Calculated properties

r²SCAN+rVV10 predicts that TlTmS₂ (R-3m) has a mean Bader charge on thallium atoms of 0.62 e, a mean Bader charge on thulium atoms of 1.97 e and a mean Bader charge on sulfur atoms of -1.29 e.
r²SCAN predicts that ferruccite (NaBF₄) has an electron effective mass of 0.64 m₀.